First-principles data

[GGA-PBEsol] TcY3 [Pnma]: mean linear thermal expansion at 300 K in the full quasi-harmonic approximation by PBEsol = 9.0 10⁻⁶/K, share of the other modes' expansion at 300 K that stiffening modes cancel, by PBEsol = 0.0 %
[GGA-PBEsol] Al3Ga2SiSb4 [C2]: mean linear thermal expansion at 300 K in the full quasi-harmonic approximation by PBEsol = 4.5 10⁻⁶/K, share of the other modes' expansion at 300 K that stiffening modes cancel, by PBEsol = 42 %
[GGA-PBEsol] Zn2Cd5Tm2 [C2/m]: mean linear thermal expansion at 300 K in the full quasi-harmonic approximation by PBEsol = 21.9 10⁻⁶/K, share of the other modes' expansion at 300 K that stiffening modes cancel, by PBEsol = 0.0 %, mismatch with 21 × 10⁻⁶/K of the mean linear thermal expansion at 300 K by PBEsol = 1.9 10⁻⁶/K
[GGA-PBEsol] B1 lanthanum monosulphide: mean linear thermal expansion at 300 K in the full quasi-harmonic approximation by PBEsol = 9.7 10⁻⁶/K, share of the other modes' expansion at 300 K that stiffening modes cancel, by PBEsol = 1 % [observed: linear thermal expansion coefficient 11.5 10⁻⁶/K]
[GGA-PBEsol] ZnGa3As4 [P-43m]: mean linear thermal expansion at 300 K in the full quasi-harmonic approximation by PBEsol = 7.1 10⁻⁶/K, share of the other modes' expansion at 300 K that stiffening modes cancel, by PBEsol = 22 %
[GGA-PBEsol] Ag2Yb [Imma]: mean linear thermal expansion at 300 K in the full quasi-harmonic approximation by PBEsol = 17.3 10⁻⁶/K, share of the other modes' expansion at 300 K that stiffening modes cancel, by PBEsol = 6 %, product of the bulk modulus at 0 K and the squared mean linear expansion at 300 K by PBEsol = 15.7 J/(m³ K²)
[GGA-PBEsol] Sn3AgZr5 [P6_3/mcm]: mean linear thermal expansion at 300 K in the full quasi-harmonic approximation by PBEsol = 9.8 10⁻⁶/K, share of the other modes' expansion at 300 K that stiffening modes cancel, by PBEsol = 0.0 %
[PBEsol, fully quasi-harmonic] NbBO4 [I41/amd]: mean linear thermal expansion at 300 K in the full quasi-harmonic approximation by PBEsol = 3.3 10⁻⁶/K
[PBEsol, fully quasi-harmonic] Y2PaCH4 [R3m]: mean linear thermal expansion at 300 K in the full quasi-harmonic approximation by PBEsol = 6.3 10⁻⁶/K
[PBEsol, fully quasi-harmonic] Ti2GeC MAX phase [P6_3/mmc]: mean linear thermal expansion at 300 K in the full quasi-harmonic approximation by PBEsol = 8.0 10⁻⁶/K [observed: linear thermal expansion coefficient 8.6 10⁻⁶/K (211 MAX phase, along c, high-temperature diffraction)]
[PBEsol, fully quasi-harmonic] OsLaSi3 [I4mm]: mean linear thermal expansion at 300 K in the full quasi-harmonic approximation by PBEsol = 8.5 10⁻⁶/K
[GGA-PBEsol] TlDy [Pm-3m]: mean linear thermal expansion at 300 K in the full quasi-harmonic approximation by PBEsol = 19.0 10⁻⁶/K, adiabatic warming under pressure at 300 K by PBEsol = 9.3 K/GPa
[GGA-PBEsol] Zn17Y2 [R-3m]: mean linear thermal expansion at 300 K in the full quasi-harmonic approximation by PBEsol = 21.0 10⁻⁶/K, share of the other modes' expansion at 300 K that stiffening modes cancel, by PBEsol = 0.0 %
[GGA-PBEsol] Pd5SrP3 [Cmcm]: mean linear thermal expansion at 300 K in the full quasi-harmonic approximation by PBEsol = 13.7 10⁻⁶/K, share of the other modes' expansion at 300 K that stiffening modes cancel, by PBEsol = 0.0 %
[GGA-PBEsol] copper trifluoride [R-3c]: mean linear thermal expansion at 300 K in the full quasi-harmonic approximation by PBEsol = 24.3 10⁻⁶/K, share of the positive part of the expansion at 300 K that modes with a negative Grüneisen parameter cancel, by PBEsol = 2 %
[PBEsol, fully quasi-harmonic] MoP [P-6m2]: mean linear thermal expansion at 300 K in the full quasi-harmonic approximation by PBEsol = 5.5 10⁻⁶/K